Simulation summary

Calculations on a single Pt adatom at a square-microfacet (A-type) step on the Pd(111) surface with GGA-PBEsol (remark: the adatom is metastable, as it's lower once it enters or rearranges the surface) yield a distance to the nearest Pd atom (at the step's foot) of 2.56 Å, a Bader charge (at the step's foot) of -0.16 e and a magnitude of its Hirshfeld spin moment (at the step's foot) of 0.00 μB.